First-principles data

crystal & space group & case & method & conduction band minimum below the vacuum level [eV] \\
\hline
ZnTa2O6 & Imm2 & (100) surface, 5.6 Å film & DFT-r2SCAN & 2.88 \\
Ba2SnTe3 & P-3m1 & (11-20) surface, 7.1 Å film & HISS+SOC & 2.92 \\
Pb2SSe & P4/nmm & (110) surface, 12.3 Å film & DFT-HSE06 & 2.90 \\
SrLaCuTe₃ & P2₁/m & (010) face, 6.6 Å film & r2SCAN+D3(BJ)-ATM & 3.28 \\
CsGeBiBr₆ & P312 & (11-20) face, 3.6 Å film & DFT-HSE06 & 3.34 \\
HfTi₂SiC₄ & P3m1 & (11-20) face, 8.4 Å film & DFT-HSE06 & 2.75 \\
Ga3AlAs3Sb & R3m & (11-20) surface, 6.1 Å film & DFT-PBEsol & 4.91 \\
YAl₃O₆ & C2/c & (001) face, 10.2 Å film & HSE12s & 1.93 \\
Cu₂CdSiSe₃Te & Cm & (010) face, 12.3 Å film & rev-vdW-DF2 & 4.52 \\
Rb₂PdF₆ & Fm-3m & (111) face, 19.8 Å film & r2SCAN+D3(BJ)-ATM & 4.60 \\
RbK₂Cl₃ & Immm & (010) face, 9.5 Å film & TPSS & 0.94 \\
Rb₂CuTaSe₄ & Fddd & (010) face, 17.3 Å film & DFT-PBEsol & 3.13 \\
ordered In₁.₅Ga₀.₅NAs & Cm & (010) face, 7.7 Å film & DFT-r2SCAN & 4.30 \\
Ca₂ZnO₃ & Cmc2₁ & (100) face, 11.2 Å film & EV93 & 1.37 \\
Na₅InO₄ & Pmmn & (010) face, 15.2 Å film & MVS & 1.57 \\
CdMn2Br6 & - & sheet & DFT-PBEsol & 4.32 \\
GaSiO₃ & P-31m & (10-11) face, 10.1 Å film & MS-B86bl & 3.27 \\
Cu₂ZnGeS₂Se₂ & Pmn2₁ & (110) face, 10.0 Å film & HSE12s & 3.51 \\
ordered CdSe₀.₄Te₀.₆ & Imm2 & (100) face, 6.7 Å film & DFT-HSE06 & 3.64 \\
PbCd2Se3 & C2/c & (010) surface, 6.2 Å film & DFT (LDA) & 4.22 \\
CsRbCaCl₄ & I4mm & (100) face, 10.6 Å film & DFT-PBEsol & 1.34 \\
SrPdTe & P-6m2 & (11-20) surface, 6.9 Å film & DFT-r2SCAN & 3.29 \\
Ba₂AuN & R-3m & (11-20) face, 14.0 Å film & DFT-PBEsol & 2.20 \\
SnPt₂O₆ & C2/m & atomically thin sheet, 1 layer & r2SCAN+D3(BJ) & 5.17 \\
Lu₂Te₃ & R-3 & (11-20) face, 14.6 Å film & DFT-HSE06 & 4.32 \\
CsHIF₇ & P-1 & (010) face, 15.5 Å film & r2SCAN+SOC & 3.50 \\
MgCdZn2Te4 & P3m1 & (11-20) surface, 8.8 Å film & DFT-PBEsol & 3.48 \\
MgB2F8 & C2/m & sheet, 2 layers & HSE12s & 1.83 \\
MgCdZnSe₃ & P3m1 & (11-20) face, 10.4 Å film & DFT-r2SCAN & 3.77 \\
SrThBr₆ & Pmma & atomically thin sheet, 2 layers & HISS & 3.61 \\
NaScGe₂O₆ pyroxene & - & (001) face, 8.0 Å film & DFT (LDA) & 4.17 \\
BaAl₂S₄ & - & (100) surface slab, about 8 Å thick (on the ordered crystal's own axes) & optB88-vdW & 3.13 \\